Simulation summary

bilayer of H-MoSTe (S-Mo-Te from the bottom) on WSe2 sliding from AbA BaB to AbA CbC stacking, stacking listed bottom to top, anions in uppercase, layers strained to a common in-plane lattice constant by optB86b-vdW (remark: not checked against measurements; sensitive to the choice of valence shells) => interlayer E_b (AbA BaB) 25.16 meV/Å², sliding barrier E_b from the AbA BaB state 19.77 meV per unit cell, sliding energy barrier per unit area from AbA BaB stacking 2.075 meV/Å², interlayer sliding barrier starting from AbA CbC stacking 10.03 meV per unit cell, peak interfacial shear stress for layers sliding out of the AbA BaB configuration 478 MPa
aqueous cleavage of the Ge-S bond of Ge(OH)3-SGeH3 (a cluster model of sulfur-passivated germanium) by water, microsolvated by 3 additional waters, in pure water, associative channel by LC-ωPBE-D3(BJ)/SMD//B3LYP-D4 (remark: this method missed its lab check) => G(reactant complex) − G(separated reactants) at 25 °C 15.0 kJ mol⁻¹, ΔG‡(TS1) relative to separated reactants (Ge–O formation + 2 H transfers, 25 °C) 70.6 kJ mol⁻¹, free energy ΔG of the reaction intermediate referenced to infinitely separated reactants (adduct, 25 °C) 74.3 kJ mol⁻¹, ΔG‡(TS2) with respect to the separated reactants for Ge–S bond scission at 25 °C 93.7 kJ mol⁻¹, product-complex free energy at 25 °C, referenced to the free reactants 30.8 kJ mol⁻¹
tBuNHNH2 adsorbed on α-cristobalite SiO2(101) with 4.9 single silanols per nm², 0.61 intact molecules per nm² by ωB97M-V//r2SCAN+rVV10 (remark: the same calculation in r2SCAN+rVV10 missed its lab check) => energy of adsorption, negative when adsorption is favorable -0.96 eV
Σ17(334)[1-10] STGB in rocksalt MgO by HSE (remark: not checked against measurements) => interfacial energy of the grain boundary 2.263 J m-2
initially clean W(110) surface with H at a coverage of 14.2 × 10¹⁴ cm⁻², recoil ejection of W from the surface, kick along the outward normal to the W atom, which has 10 W-W and 3 W-H bonds to the surface and lies 1.10 Å below the highest atom, 0.85 nm² cell at 0 K, one trajectory after a recoil of 11.39 eV by r2SCAN molecular dynamics => W restoring force (t = 170.9 fs) 0.95 eV/Å, W restoring force (t = 227.29 fs) 0.47 eV/Å, W restoring force (t = 296.69 fs) 0.20 eV/Å
amorphous InGaZnO4 of low density (4.75 g/cm³), O atom (neighbours Ga at 1.84 Å (which has 4 O), Zn at 1.98 Å (4 O), In at 2.11 Å (5 O); 3.14 Å from the defect) at an O vacancy (charge +2; the missing O was bonded to 2 In and 1 Ga; nearest metals In at 2.2 Å, Ga at 2.3 Å, Zn at 2.8 Å and In at 3.3 Å) by r²SCAN (remark: not checked against measurements; a learned potential made the glass; includes a lasting rearrangement of the glass; without the cell's charged background, about 0.2 eV higher per unit of positive charge; with the core hole its sign may differ) => O 1s BE shift (initial state only) vs. mean O BE of the defect-free film 0.11 eV, O 1s binding energy shift in the initial-state approximation, relative to the same atom without the defect 0.72 eV
diamond cubic Si [Fd-3m], interstitial Ti, charge +1, spin 3/2, about Td symmetry, nucleus: Ti with 10 Si at 2.47 to 2.77 Å, part of the defect and with the most spin by HSE => Voronoi atomic spin population ρ 1.627 electrons, local s-channel spin population (PAW-sphere projection) 0.014 electrons, local p-channel spin population (PAW-sphere projection) 0.018 electrons, d-orbital spin population in the atom's PAW sphere 1.369 electrons
gas-phase dissociation GeH2(OMe2) → GeH2 + Me2O by r2SCAN-D4//ωB97X-D3(BJ) (remark: not checked against measurements) => bond dissociation energy D_0 0.77 eV
the reaction SiH2SiH2* → 2 SiH2* on Si-terminated hexagonal MoSi2(10-11) by harmonic transition-state theory on rev-vdW-DF2 (remark: this method missed its lab check on barriers; the saddle has no imaginary mode on a rigid slab) => base-10 logarithm of the forward reaction rate constant in s⁻¹ at 200 °C 7.5, base-10 logarithm of the forward reaction rate constant in s⁻¹ at 300 °C 8.5, base-10 logarithm of the forward reaction rate constant in s⁻¹ at 400 °C 9.2, 300 °C reverse rate constant per site at unit coverages, log10(k/s⁻¹) 5.0
HfSiO₄ (hafnium orthosilicate) [I4₁/amd, No. 141], B substituting for Si, charge +1, spin 1, about C2v symmetry, nucleus: O with 1 B at 1.55 Å and 2 Hf at 2.32 to 2.46 Å, with the most spin, mean of 2 alike by PBEsol on HSE06 geometries (remark: a lower, rearranged state exists; another electronic state than HSE06's) => isotropic hyperfine parameter a for ¹⁷O -9.74 MHz, ¹⁷O axial hyperfine parameter b with A∥ = a + 2b -8.42 MHz, e²qQ/h for ¹⁷O 2.36 MHz, Voronoi atomic spin population ρ 0.608 electrons
aqueous cleavage of the Si-Cl bond of Si(OSiH3)2(OH)-Cl (a cluster model of SiO2 with leftover Cl) by F⁻, 3 additional explicit water molecules, 1 M etchant, associative mechanism by r2SCAN-D4/SMD//B3LYP-D4 (remark: this method missed its lab check; the change with temperature is unreliable) => log10 of the Eyring rate constant per bond (s⁻¹) at 80 °C and 1 M etchant 7.9
bare, unpassivated NiSi(010) (space group No. 62, Pnma setting, b shortest), surface Ni atom (bonded to 4 Si, and to O of the adsorbate; 0.1 Å above the adsorbate-free surface's top heavy atom) beside intact adsorbed RuO4, adsorption density 0.89 nm⁻² by r2SCAN ΔSCF on r2SCAN+rVV10 geometries (remark: its lab check passed, but had no case like this; the thin slab distorts; the surface is metastable, as it has a lower form; partly dissociated, with a bond stretched by over 18%; at best metastable, as a reacted form is lower) => binding energy offset of the nickel 2p3/2 photoemission peak from the substrate's own peak -0.34 eV, initial-state component of the Ni 2p3/2 binding energy shift with respect to the substrate line -0.30 eV, final-state contribution to the Ni 2p3/2 core-level shift relative to the substrate peak -0.04 eV